Relaxed structures from a DFT study of these cases:
- H in place of one Rh atom 0.2 Å below the Al/Rh-terminated RhAl(110) surface; H sits at the side of the vacancy
- H in place of one Rh atom 2.3 Å below the Al/Rh-terminated RhAl(110) surface; H sits at the side of the vacancy
- H in place of one Rh atom 4.3 Å below the Al/Rh-terminated RhAl(110) surface; H sits at the side of the vacancy

They can include metastable forms, forms that only their symmetry keeps from distorting, and reference structures, such as a clean host or a free molecule. Many lattices were held, and may come from another functional. Learned potentials proposed many of the starting structures, and made any amorphous part.

A slab (36 Al, 1 H and 35 Rh atoms), relaxed in rev-vdW-DF2 with the first 24 atoms held:
72
Lattice="8.9631 0 0 -2.9877 8.4505 0 0 0 24.1" pbc="T T F"
Rh 4.482 0 5.5
Al 1.992 0.704 5.5
Rh -0.498 1.408 5.5
Al 5.975 2.113 5.5
Rh 3.486 2.817 5.5
Al 0.996 3.521 5.5
Rh -1.494 4.225 5.5
Al 4.979 4.929 5.5
Rh 2.49 5.634 5.5
Al 0 6.338 5.5
Rh -2.49 7.042 5.5
Al 3.984 7.746 5.5
Al 0 0 7.613
Rh 6.473 0.704 7.613
Al 3.984 1.408 7.613
Rh 1.494 2.113 7.613
Al -0.996 2.817 7.613
Rh 5.477 3.521 7.613
Al 2.988 4.225 7.613
Rh 0.498 4.929 7.613
Al -1.992 5.634 7.613
Rh 4.482 6.338 7.613
Al 1.992 7.042 7.613
Rh -0.498 7.746 7.613
Al 1.992 0.706 9.716
Rh -0.499 1.409 9.722
Al 5.974 2.113 9.71
Rh 3.482 2.817 9.715
Al 0.996 3.523 9.717
Rh -1.492 4.226 9.725
Al 4.98 4.93 9.709
Rh 2.488 5.634 9.725
Al 0.002 6.335 9.717
Rh -2.485 7.043 9.716
Al 3.985 7.746 9.71
Rh 1.494 8.449 9.72
Al 0.006 0 11.829
Rh 6.473 0.704 11.822
Al 3.981 1.408 11.828
Rh 1.498 2.119 11.827
Al -0.994 2.825 11.839
Rh 5.47 3.52 11.815
Al 2.984 4.229 11.841
Rh 0.5 4.929 11.838
Al -1.988 5.633 11.839
Rh 4.487 6.339 11.817
Al 1.992 7.04 11.842
Rh -0.496 7.742 11.82
Rh 4.468 0.005 13.9
Al 1.995 0.693 13.945
Rh -0.486 1.418 13.887
Rh 3.487 2.823 13.902
Rh -1.463 4.242 13.918
Rh 2.458 5.626 13.921
Rh -2.484 7.046 13.905
Al 5.974 2.115 13.954
Al 4.983 4.931 13.96
Al 0.011 6.305 14.025
Al 3.991 7.748 13.957
Al 0.987 3.558 14.051
Rh 6.486 0.709 15.949
Rh 1.522 2.061 15.939
Rh 5.551 3.531 15.956
Rh 4.437 6.329 15.951
Rh -0.431 7.681 15.998
Al -0.973 2.768 16.077
Al 3.065 4.175 16.089
Al 6.917 5.671 16.125
Al 2.016 7.095 16.109
Al 5.959 8.426 16.147
Al 4.024 1.415 16.169
H -0.602 6.387 17.106

A slab (36 Al, 1 H and 35 Rh atoms), relaxed in rev-vdW-DF2 with the first 24 atoms held:
72
Lattice="8.9631 0 0 -2.9877 8.4505 0 0 0 24.1" pbc="T T F"
Rh 4.482 0 5.5
Al 1.992 0.704 5.5
Rh -0.498 1.408 5.5
Al 5.975 2.113 5.5
Rh 3.486 2.817 5.5
Al 0.996 3.521 5.5
Rh -1.494 4.225 5.5
Al 4.979 4.929 5.5
Rh 2.49 5.634 5.5
Al 0 6.338 5.5
Rh -2.49 7.042 5.5
Al 3.984 7.746 5.5
Al 0 0 7.613
Rh 6.473 0.704 7.613
Al 3.984 1.408 7.613
Rh 1.494 2.113 7.613
Al -0.996 2.817 7.613
Rh 5.477 3.521 7.613
Al 2.988 4.225 7.613
Rh 0.498 4.929 7.613
Al -1.992 5.634 7.613
Rh 4.482 6.338 7.613
Al 1.992 7.042 7.613
Rh -0.498 7.746 7.613
Al 1.991 0.705 9.716
Rh -0.499 1.41 9.72
Al 5.974 2.112 9.71
Rh 3.482 2.817 9.716
Al 0.995 3.522 9.717
Rh -1.493 4.226 9.726
Al 4.98 4.929 9.71
Rh 2.488 5.633 9.726
Al 0.001 6.334 9.717
Rh -2.486 7.042 9.715
Al 3.985 7.746 9.709
Rh 1.493 8.449 9.72
Al 0.003 0.001 11.828
Rh 6.474 0.704 11.818
Al 3.979 1.406 11.828
Rh 1.495 2.117 11.825
Al -0.995 2.823 11.842
Rh 5.471 3.52 11.817
Al 2.982 4.229 11.84
Rh 0.495 4.927 11.839
Al -1.99 5.632 11.842
Rh 4.49 6.34 11.818
Al 1.99 7.038 11.841
Rh -0.501 7.739 11.82
Al 1.997 0.693 13.945
Rh -0.488 1.419 13.889
Rh 3.483 2.82 13.897
Rh -1.469 4.238 13.925
Rh 2.453 5.626 13.917
Rh -2.489 7.052 13.907
Rh 1.479 8.446 13.898
Al 5.97 2.106 13.952
Al 4.976 4.931 13.961
Al 0.006 6.302 14.024
Al 3.986 7.749 13.955
Al 0.986 3.557 14.052
Rh 6.467 0.696 15.945
Rh 1.514 2.057 15.939
Rh 5.535 3.521 15.954
Rh 4.405 6.325 15.953
Rh -0.516 7.648 15.998
Al 4.01 1.407 16.148
Al 7.973 2.749 16.083
Al 3.043 4.171 16.085
Al 6.881 5.668 16.119
Al 1.986 7.084 16.122
Al 5.944 8.422 16.17
H 0.424 6.764 17.121

A slab (36 Al, 1 H and 35 Rh atoms), relaxed in rev-vdW-DF2 with the first 24 atoms held:
72
Lattice="8.9631 0 0 -2.9877 8.4505 0 0 0 24.1" pbc="T T F"
Rh 4.482 0 5.5
Al 1.992 0.704 5.5
Rh -0.498 1.408 5.5
Al 5.975 2.113 5.5
Rh 3.486 2.817 5.5
Al 0.996 3.521 5.5
Rh -1.494 4.225 5.5
Al 4.979 4.929 5.5
Rh 2.49 5.634 5.5
Al 0 6.338 5.5
Rh -2.49 7.042 5.5
Al 3.984 7.746 5.5
Al 0 0 7.613
Rh 6.473 0.704 7.613
Al 3.984 1.408 7.613
Rh 1.494 2.113 7.613
Al -0.996 2.817 7.613
Rh 5.477 3.521 7.613
Al 2.988 4.225 7.613
Rh 0.498 4.929 7.613
Al -1.992 5.634 7.613
Rh 4.482 6.338 7.613
Al 1.992 7.042 7.613
Rh -0.498 7.746 7.613
Al 1.999 0.708 9.712
Rh 8.464 1.408 9.723
Al 5.967 2.109 9.72
Rh 3.483 2.822 9.722
Al 0.995 3.521 9.71
Rh 7.453 4.219 9.709
Al 4.976 4.93 9.712
Rh 2.491 5.634 9.73
Al 0.003 6.337 9.708
Rh -2.476 7.048 9.708
Al 3.984 7.745 9.713
Rh 1.497 8.446 9.721
Al 0.007 0.001 11.833
Rh 6.467 0.689 11.827
Al 3.987 1.41 11.84
Rh 1.501 2.121 11.819
Al 7.955 2.813 11.832
Rh 5.46 3.529 11.828
Rh 0.494 4.927 11.806
Al 6.968 5.635 11.825
Rh 4.48 6.339 11.817
Rh -0.483 7.747 11.815
Al 2.969 4.271 11.899
Al 2.006 6.996 11.897
Rh 8.462 1.403 13.887
Rh 3.485 2.824 13.896
Al 1.001 3.528 13.931
Rh -1.494 4.234 13.882
Al 0.018 6.342 13.931
Rh -2.488 7.042 13.88
Rh 1.502 8.448 13.893
Al 1.989 0.703 13.955
Al 5.985 2.119 13.955
Al 4.92 4.961 13.976
Al 3.957 7.686 13.972
H 1.758 5.375 14.933
Rh 6.47 0.69 15.943
Rh 1.509 2.144 15.941
Rh 5.465 3.528 15.942
Rh 0.55 4.946 15.936
Rh -0.475 7.738 15.936
Rh 4.509 6.355 15.99
Al 0.026 0.02 16.111
Al 7.956 2.808 16.119
Al -1.982 5.636 16.108
Al 3.984 1.408 16.165
Al 3.024 4.24 16.228
Al 2.021 7.058 16.231

A slab (36 Al, 1 H and 35 Rh atoms), relaxed in rev-vdW-DF2 with the first 24 atoms held:
72
Lattice="8.9631 0 0 -2.9877 8.4505 0 0 0 24.1" pbc="T T F"
Rh 4.482 0 5.5
Al 1.992 0.704 5.5
Rh -0.498 1.408 5.5
Al 5.975 2.113 5.5
Rh 3.486 2.817 5.5
Al 0.996 3.521 5.5
Rh -1.494 4.225 5.5
Al 4.979 4.929 5.5
Rh 2.49 5.634 5.5
Al 0 6.338 5.5
Rh -2.49 7.042 5.5
Al 3.984 7.746 5.5
Al 0 0 7.613
Rh 6.473 0.704 7.613
Al 3.984 1.408 7.613
Rh 1.494 2.113 7.613
Al -0.996 2.817 7.613
Rh 5.477 3.521 7.613
Al 2.988 4.225 7.613
Rh 0.498 4.929 7.613
Al -1.992 5.634 7.613
Rh 4.482 6.338 7.613
Al 1.992 7.042 7.613
Rh -0.498 7.746 7.613
Al 1.999 0.705 9.718
Rh -0.498 1.408 9.723
Al 5.969 2.108 9.718
Rh 3.483 2.819 9.719
Al 0.992 3.522 9.711
Rh 7.452 4.218 9.707
Al 4.978 4.932 9.711
Rh 2.489 5.637 9.726
Al 0.002 6.337 9.712
Rh -2.474 7.049 9.707
Al 3.984 7.746 9.714
Rh 1.498 8.444 9.724
Rh 6.471 0.692 11.824
Al 3.984 1.407 11.827
Rh 1.496 2.122 11.825
Al 7.956 2.814 11.835
Rh 5.463 3.525 11.823
Rh 0.49 4.924 11.809
Al -1.991 5.635 11.83
Rh 4.489 6.341 11.811
Rh -0.485 7.74 11.823
Al -2.978 8.449 11.835
Al 2.97 4.271 11.853
Al 2.011 6.989 11.915
Rh 4.472 0.036 13.89
Rh 8.46 1.4 13.889
Rh 3.469 2.849 13.894
Rh 7.46 4.228 13.888
Rh -2.476 7.043 13.888
Al 1.986 0.703 13.966
Al 5.978 2.117 13.968
Al 0.975 3.552 13.974
Al 4.961 4.968 13.975
Al 0.076 6.308 13.966
Al 3.949 7.678 13.965
H 2.915 4.4 14.053
Rh 6.467 0.673 15.945
Rh -0.481 7.729 15.941
Rh 1.495 2.13 15.959
Rh 5.465 3.533 15.956
Rh 0.481 4.911 15.988
Rh 4.499 6.346 15.989
Al 0.02 0.011 16.111
Al 7.944 2.793 16.117
Al -1.989 5.633 16.108
Al 2.005 6.991 16.125
Al 3.985 1.403 16.16
Al 2.979 4.253 16.273

A slab (36 Al, 1 H and 35 Rh atoms), relaxed in rev-vdW-DF2 with the first 24 atoms held:
72
Lattice="8.9631 0 0 -2.9877 8.4505 0 0 0 24.1" pbc="T T F"
Rh 4.482 0 5.5
Al 1.992 0.704 5.5
Rh -0.498 1.408 5.5
Al 5.975 2.113 5.5
Rh 3.486 2.817 5.5
Al 0.996 3.521 5.5
Rh -1.494 4.225 5.5
Al 4.979 4.929 5.5
Rh 2.49 5.634 5.5
Al 0 6.338 5.5
Rh -2.49 7.042 5.5
Al 3.984 7.746 5.5
Al 0 0 7.613
Rh 6.473 0.704 7.613
Al 3.984 1.408 7.613
Rh 1.494 2.113 7.613
Al -0.996 2.817 7.613
Rh 5.477 3.521 7.613
Al 2.988 4.225 7.613
Rh 0.498 4.929 7.613
Al -1.992 5.634 7.613
Rh 4.482 6.338 7.613
Al 1.992 7.042 7.613
Rh -0.498 7.746 7.613
Al 1.988 0.702 9.707
Rh -0.493 1.421 9.723
Al 5.971 2.11 9.714
Rh 3.479 2.816 9.716
Rh 7.457 4.22 9.702
Al 4.982 4.929 9.712
Rh 2.506 5.64 9.699
Rh -2.48 7.035 9.723
Al 3.993 7.751 9.713
Rh 1.486 8.445 9.715
Al 0.981 3.571 9.774
Al 0.019 6.289 9.774
Rh 6.472 0.711 11.812
Al 3.982 1.409 11.833
Rh 1.489 2.112 11.813
Al -0.953 2.89 11.836
Rh 5.484 3.522 11.815
Al 2.967 4.219 11.802
Al -1.915 5.603 11.836
Rh 4.474 6.328 11.816
Al 1.978 7.036 11.801
Rh -0.501 7.743 11.812
Al 5.967 8.446 11.827
H 1.339 5.231 12.761
Rh 8.45 1.408 13.879
Rh 3.454 2.819 13.881
Rh 7.428 4.206 13.913
Rh 2.468 5.627 13.88
Al -0.046 6.326 13.949
Rh 6.462 7.032 13.874
Al 3.978 7.754 13.948
Rh 1.476 8.427 13.882
Al 1.975 0.696 13.966
Al 5.947 2.104 13.962
Al 0.954 3.498 13.951
Al 4.971 4.913 13.958
Rh 6.442 0.692 15.948
Rh 0.461 4.916 15.939
Rh 4.433 6.32 15.932
Rh 1.468 2.105 15.96
Rh 5.417 3.499 15.976
Rh -0.528 7.726 15.958
Al 3.947 1.384 16.13
Al 5.949 8.44 16.122
Al 7.932 2.807 16.155
Al 2.942 4.215 16.162
Al 6.936 5.613 16.151
Al 1.956 7.028 16.163

A slab (36 Al, 1 H and 35 Rh atoms), relaxed in rev-vdW-DF2 with the first 24 atoms held:
72
Lattice="8.9631 0 0 -2.9877 8.4505 0 0 0 24.1" pbc="T T F"
Rh 4.482 0 5.5
Al 1.992 0.704 5.5
Rh -0.498 1.408 5.5
Al 5.975 2.113 5.5
Rh 3.486 2.817 5.5
Al 0.996 3.521 5.5
Rh -1.494 4.225 5.5
Al 4.979 4.929 5.5
Rh 2.49 5.634 5.5
Al 0 6.338 5.5
Rh -2.49 7.042 5.5
Al 3.984 7.746 5.5
Al 0 0 7.613
Rh 6.473 0.704 7.613
Al 3.984 1.408 7.613
Rh 1.494 2.113 7.613
Al -0.996 2.817 7.613
Rh 5.477 3.521 7.613
Al 2.988 4.225 7.613
Rh 0.498 4.929 7.613
Al -1.992 5.634 7.613
Rh 4.482 6.338 7.613
Al 1.992 7.042 7.613
Rh -0.498 7.746 7.613
Al 1.993 0.703 9.701
Rh -0.493 1.416 9.725
Al 5.966 2.107 9.717
Rh 3.477 2.821 9.726
Al 0.98 3.566 9.712
Rh 7.453 4.218 9.702
Al 4.982 4.932 9.716
Rh 2.505 5.641 9.702
Rh -2.481 7.035 9.723
Al 3.99 7.747 9.719
Rh 1.49 8.438 9.722
Al 0.016 6.289 9.789
Rh 6.468 0.696 11.817
Al 3.994 1.414 11.836
Rh 1.478 2.155 11.81
Al 7.941 2.853 11.836
Rh 5.479 3.53 11.823
H 0.926 3.711 11.848
Al 2.978 4.273 11.839
Al -1.9 5.608 11.838
Rh 4.485 6.337 11.822
Al 1.94 6.962 11.836
Rh -0.513 7.792 11.81
Al 5.965 8.446 11.836
Rh -0.491 1.42 13.883
Rh 3.471 2.821 13.883
Rh 7.446 4.211 13.916
Rh 2.514 5.643 13.917
Al 0.014 6.298 13.891
Rh -2.475 7.033 13.881
Rh 1.493 8.432 13.88
Al 1.993 0.704 13.964
Al 5.96 2.107 13.968
Al 0.984 3.554 13.968
Al 4.982 4.931 13.982
Al 3.998 7.748 13.965
Rh 0.494 4.942 15.942
Rh -0.496 7.726 15.935
Rh 6.475 0.704 15.953
Rh 1.497 2.122 15.954
Rh 5.447 3.505 15.986
Rh 4.513 6.352 15.985
Al 0.015 0.01 16.124
Al 3.974 1.385 16.125
Al 2.981 4.241 16.149
Al 6.974 5.621 16.141
Al 1.999 7.044 16.144
Al 7.962 2.821 16.153
